First-principles data

RPBE//rev-vdW-DF2 gives dissociation of adsorbed RuCl2(CO)3 into RuCl(CO)3* and Cl* on Al-terminated RuAl(100) (remark: this method puts whole depositions too far uphill) a reaction energy (each species adsorbed separately) of -0.54 eV. RPBE//rev-vdW-DF2 predicts that the reaction Al(C2H5)Cl2* → AlCl2* + C2H5* on Al/Sc-terminated Al3Sc(111) (remark: this method puts whole depositions too far uphill) has a reaction energy (each species adsorbed separately) of 0.21 eV. r2SCAN+rVV10//rev-vdW-DF2 predicts that the loss of one H atom from adsorbed CH2C(CH2)CH2O to the Ru(0001) surface, leaving CH2C(CH2)CHO* and H* (remark: not checked against measurements) has a reaction energy (each species adsorbed separately) of -0.37 eV. optB88-vdW//rev-vdW-DF2 gives the reaction PhEt* → cyclo[C(CHCH3)CHCHCHCHCH]* + H* on Mo(111) (PhEt: ethylbenzene) (remark: not checked against measurements) a reaction energy (each species adsorbed separately) of -0.57 eV. ωB97M-V//r2SCAN+rVV10 predicts that the reaction PhCOOH → C7H5O2* + H* (by O-H scission, opening one of the surface's Si-O bonds; PhCOOH = benzoic acid) on methylated amorphous SiO2 as a model for SiOCH, with 2.8 Si–CH3 nm⁻² and 1.4 OH nm⁻² (1.45 nm² of surface per supercell) (remark: not checked against measurements; one patch of a glass that a learned potential made; the slab may have a lower form) has a reaction energy (from the separated reactants to the adsorbed products) of -0.01 eV. r2SCAN+rVV10//rev-vdW-DF2 gives CH2NH2_ad → CH2NH_ad + H_ad on the (010) facet of ScSi terminated by both Sc and Si (axis lengths c < a < b) (remark: not checked against measurements) a reaction energy (each species adsorbed separately) of -0.01 eV. rev-vdW-DF2 gives CH3CHCH3* ⟶ CH3CCH3* + H* at the Al-terminated (110) facet of γ-phase TiAl (remark: not checked against measurements) a reaction energy (each species adsorbed separately) of 0.12 eV. RPBE//rev-vdW-DF2 predicts that the surface reaction CH3CCH(ads) → CH3CC(ads) + H(ads) on C49-TiSi2(021) with Si termination (lattice parameters a < c < b) (remark: not checked against measurements) has a reaction energy (each species adsorbed separately) of 0.19 eV. r2SCAN+rVV10//rev-vdW-DF2 predicts that the reaction Rh(CH2CHCHCH2)(Cp)* → Rh(cyclo[CCHCHCHCH])(CH2CHCHCH2)* + H* on Rh(111) (remark: this method puts whole depositions too far uphill; the slab's lower magnetic state isn't used) has a reaction energy (each species adsorbed separately) of -1.03 eV. r2SCAN+rVV10//rev-vdW-DF2 predicts that HCOOH* dissociation into HCO* and OH* on F-precovered Ir(111) (11.6 F/nm²) (slab area 1.03 × 10⁻¹⁴ cm² per cell) (remark: not checked against measurements) has a reaction energy (each species adsorbed separately) of 0.28 eV. HSE06-D3(BJ)//r2SCAN+rVV10 gives the reaction [C2H3O2]* + MoO2(acac)2 → acac* + [C2H3O2]MoO2(acac) (MoO2(acac)2 = bis(acetylacetonato)dioxomolybdenum) at a full inhibitor layer of acetic acid (bound by AcOH + NH2* → C2H3O2* + NH3; 4.3 per nm²), less one molecule per cell, on a-Si3N4 with an areal density of 4.3 per nm² for NH2 and 4.3 per nm² for NH (1.16 nm² of surface per supercell) (remark: not checked against measurements; its edge-sharing tetrahedra may be unusually reactive; one patch of a glass that a learned potential made; the slab has a lower form) a reaction energy (from the separated reactants to the separated products) of 0.47 eV. RPBE//rev-vdW-DF2 predicts that the splitting of surface-bound SiCl3OC(CH3)(CHC(CH3)(O)) into surface-bound acac and SiCl3 fragments on the CoSi2(111) slab terminated by silicon (acac: acetylacetonate) (remark: not checked against measurements; a lower, chelated state may have been missed) has a reaction energy (each species adsorbed separately) of -0.64 eV.